{"formula": "AlTa₅Si₂", "sg": "Fmmm", "case": "indium-on-aluminum substitution (In_Al), substituted fraction x = 1/4", "xc": "DFT (r2SCAN)", "length of lattice vector a [Å]": 9.366, "unit cell dimension b [Å]": 9.371, "c-axis lattice parameter [Å]": 11.93, "mean distance between the dopant and its 10 nearest neighbours [Å]": 2.854, "ΔV/V (per-atom volumes) [%]": 0.974}